First-principles data

- NiAl (Pm-3m), Si-O pair (Si on Al's site and O off-centre on a vacant Ni site), CsCl type structure, 108-site supercell, 2.63 Å apart, on lattice sites 2.48 Å apart, sharing 1 host neighbour, O beside 3 Al and 1 Ni: PBEsol on rescaled r²SCAN geometries (remark: not checked against measurements; may include binding to the vacancy beside O) binding energy Eb (positive values indicate an attractive interaction) -0.291 eV
- Ti substituting for Ru at the coincidence interface of RuAl(110) with O-terminated α-quartz SiO2(0001), one solute atom per 1.26 nm², matched at 10:6 surface cells, rotated by 0°, SiO2 strained by 1.1% and -1%: PBEsol (remark: not checked against measurements; an idealized interface, with no sites tried inside the SiO2; the partner has distorted; the interface was relaxed in a higher electronic state) segregation energy at the most stable site, relative to a substitutional site in bulk RuAl (negative = favorable segregation) -2.26 eV
- elementary step HCOOH* ⟶ COOH* + H* on a Ru(0001) surface precovered with hexafluoroacetylacetonate at 1.3 nm⁻², 1.59 nm² cell, hfac: hexafluoroacetylacetonate: harmonic transition-state theory on RPBE//rev-vdW-DF2 lg(k_rev/s⁻¹) at 300 °C, site-normalised, unit coverages 4.4
- SiHCl3(a) → SiHCl2(a) + Cl(a) on Si-terminated Mo3Si(110) predosed to a coverage of 5.9 I atoms/nm², in-plane cell area 1.35 nm²: harmonic transition-state theory on optB88-vdW//rev-vdW-DF2 (remark: the same calculation in rev-vdW-DF2 missed its lab check on clean surfaces' barriers; an adsorbed state may be short-lived; the layer rearranges into a higher form than its reference, and a lower one may exist; only an estimate, as no saddle converged) lg(k_rev/s⁻¹) at 300 °C, site-normalised, unit coverages 9.8
- gaseous GeH3(hmds), name: (bis(trimethylsilyl)amino)germane: G0W0@ωB97X-D3(BJ)//ωB97X-D3(BJ) EB of occupied level 7 (numbered from the HOMO, degenerate levels grouped) 12.4 eV, EB of occupied level 8 (numbered from the HOMO, degenerate levels grouped) 12.4 eV, EB of occupied level 9 (numbered from the HOMO, degenerate levels grouped) 13.4 eV, EB of occupied level 10 (numbered from the HOMO, degenerate levels grouped) 13.8 eV, EB of occupied level 11 (numbered from the HOMO, degenerate levels grouped) 14.2 eV, EB of occupied level 12 (numbered from the HOMO, degenerate levels grouped) 14.6 eV
- transfer of one iodine atom from SiH2I2* to the surface, leaving SiH2I*, on NiSi(111) (Ni/Si-terminated, 2.6 preadsorbed PF3/nm²), in-plane cell area 1.16 nm²: r²SCAN+rVV10//rev-vdW-DF2 (remark: the same calculation in rev-vdW-DF2 missed its lab check on clean surfaces' barriers; the layer rearranges into a higher form than its reference, and a lower one may exist) reverse Ea relative to isolated adsorbed products 2.42 eV
- HfZrO4 (Pc), N on O's site next to N on O's site, polar orthorhombic phase, Hf and Zr in alternate (001) planes, charge -1, spin 1/2, on the O site with 2 Hf and 1 Zr at a mean 2.11 Å and the O site with 2 Hf and 2 Zr at a mean 2.19 Å, about C1 symmetry: HSE06 (remark: this charge is never the stable one) total spin population on the Hf atoms 0.00 electrons, total spin population on the N atoms 0.88 electrons, total spin population on the O atoms 0.13 electrons, total spin population on the Zr atoms -0.01 electrons
- gas-phase dissociative electron attachment e⁻ + Ni(CO)(PMe3) → Ni(CO)⁻ + PMe3: CCSD(T)//ωB97X-D3(BJ) (remark: not checked against measurements; some of this molecule's thresholds have a large triples correction) thermochemical reaction threshold ΔE(0 K) 1.35 eV
- amorphous GaZnO_x (Ga/Zn = 2/1), O atom (bonded to 2 Ga and 1 Zn; 3.11 Å from the defect) at an O vacancy holding one H (charge +1; as H on metal; the missing O was bonded to 3 Ga; nearest metals Ga at 1.6 Å, Ga at 2.7 Å, Ga at 3.2 Å, Ga at 3.4 Å and Zn at 3.4 Å): HSE06 on r²SCAN geometries (remark: such values missed their lab check; a learned potential made the glass; the sign means little, as η is near 1) nuclear quadrupole coupling constant C_Q of ¹⁷O -5.36 MHz
- amorphous In-Ga oxide (In:Ga = 1:5), O atom (bonded to 3 Ga; 3.63 Å from the defect) at an O vacancy (charge +2; the missing O was bonded to 3 Ga; nearest metals Ga at 2.1 Å, Ga at 2.4 Å, Ga at 3.0 Å, Ga at 3.1 Å and Ga at 3.6 Å): HSE06 on r²SCAN geometries (remark: such values missed their lab check; a learned potential made the glass; includes a lasting rearrangement of the glass) nuclear quadrupole coupling constant C_Q of ¹⁷O 5.94 MHz
- loss of one H atom from adsorbed H2O to the Mo(321) surface, leaving OH* and H*, at a fluorine precoverage of 10.8 atoms per nm², in-plane cell area 1.11 nm²: r²SCAN+rVV10//rev-vdW-DF2 (remark: not checked against measurements) surface reaction energy ΔE, each adsorbate in its own cell -0.92 eV
- six-coordinate site of α-AlF3(01-12), reaction Al(acnac)2* + F* → Al vacancy + AlF(acnac)2(g) (acnac = 4-iminopent-2-en-2-olate) at a top Al atom (originally bonded to 6 F), surface area of 1.92 nm² per cell: r²SCAN+rVV10 (remark: not checked against measurements; a state may be metastable) ΔE_des of the etch product 5.86 eV
- F diffusion along the coincidence interface of W(001) with TiN(001), lattices matched 8:9 by surface cells, in-plane rotation 45°, TiN lattice strained to fit by -0.2% and -0.2%: PBEsol (remark: the same calculation in r2SCAN missed its lab check; an idealized interface) Em of the substitutional F–W vacancy pair along [010] 3.48 eV, Em of the substitutional F–W vacancy pair along [-100] 3.48 eV, migration activation energy Em of the F interstitial along [010] 2.11 eV, migration activation energy Em of the F interstitial along [-100] 2.11 eV
- a-InGaZnO (In:Ga:Zn = 4:1:1), Ga atom (with a share of the trapped electrons; neighbours O at 1.86, 1.91 and 1.96 Å; nearest metal In at 2.78 Å; 4.8 Å from the defect) at an O vacancy holding one H (charge -1; as H on metal; the missing O was bonded to 3 In; nearest metals In at 2.0 Å, In at 2.1 Å, In at 2.3 Å, In at 3.1 Å and In at 3.3 Å): HSE06 on r²SCAN geometries (remark: such values missed their lab check; a learned potential made the glass; metals trap two of the electrons, and in HSE06 such forms are almost never as stable as charge +1; includes a lasting rearrangement of the glass) nuclear quadrupole coupling constant C_Q of ⁷¹Ga 16.9 MHz, EFG asymmetry parameter η 0.63
- monoclinic HfO2(001) slab supported on non-crystalline SiO2, O atom (bonded to 1 Si at 1.62 Å and 2 Hf at 2.19 to 2.23 Å; 2.3 Å from the defect's centre; at the interface) at an O vacancy (charge +1; spin moment 1 μB; 0.7 Å into the monoclinic HfO2 from the interface) in a stack: HSE06 ΔSCF (remark: atoms' shifts narrowly missed their lab check; one small model of the interface; the mean of any spin-split line) O 1s CLS vs. the same atom with the defect absent 0.83 eV
- (2×1)-reconstructed Si(100) surface with each dimer atom capped by a single H, band of the umbrella of CH3 bonded to C (2 modes per cell) at the reacting site after the step Si-H* + Hf(MeCp)2Me(OMe) → Si-Hf(MeCp)2(OMe)* + CH4, in-plane cell area of 1.2 nm²: rev-vdW-DF2 (remark: the product may have lower forms) harmonic band position averaged over modes with intensities as weights 1363 1/cm